Al₂BRu₂Sr (P4/mmm) by r2SCAN meta-GGA → shortest Ru–B bond length 2.11 Å, shortest Ru–Al bond length 2.54 Å, shortest Sr–B bond length 2.87 Å
BrI₂SbYb₃ (P4/mmm) by r2SCAN+rVV10 → shortest Yb–Br bond length 3.06 Å, shortest Yb–I bond length 3.06 Å, shortest Yb–Sb bond length 3.06 Å
SbSr₂ (I4/mmm) by r2SCAN+rVV10 → shortest Sr–Sb bond length 3.32 Å
O₄SbTa (Pna2₁) by r2SCAN meta-GGA → shortest Ta–O bond length 1.88 Å, shortest Sb–O bond length 2.02 Å
Ga₃IrSr₄ (Pmm2) by r2SCAN meta-GGA → shortest Ir–Ga bond length 2.47 Å, shortest Ga–Ga bond length 2.57 Å, shortest Sr–Ir bond length 3.14 Å, shortest Sr–Ga bond length 3.22 Å
AgBa₆N (R3̄) by r2SCAN meta-GGA → shortest Ba–N bond length 2.80 Å, shortest Ba–Ag bond length 3.41 Å
CeCs₃Pu₂Te₆ (C2/m) by r2SCAN+rVV10 → shortest Pu–Te bond length 3.17 Å, shortest Ce–Te bond length 3.21 Å, shortest Cs–Te bond length 3.79 Å
NbVW6 (P4/mmm) by r2SCAN meta-GGA → shortest V–W bond length 2.72 Å, shortest W–W bond length 2.72 Å, shortest Nb–W bond length 2.75 Å
F₇VY (P2₁/c) by r2SCAN+U → shortest V–F bond length 1.79 Å, shortest Y–F bond length 2.15 Å
CaCdK₂P₂ (Ibam) by r2SCAN+rVV10 → shortest Cd–P bond length 2.73 Å, shortest Ca–P bond length 2.83 Å, shortest K–P bond length 3.29 Å
Mg2TiRh4Ge (P4/mmm) by r2SCAN meta-GGA → shortest Mg–Rh bond length 2.62 Å, shortest Rh–Ge bond length 2.62 Å, shortest Ti–Rh bond length 2.65 Å
ordered Sr₀.₈Ca₀.₂S (I4/mmm) by r2SCAN+rVV10 → shortest Ca–S bond length 2.88 Å, shortest Sr–S bond length 2.92 Å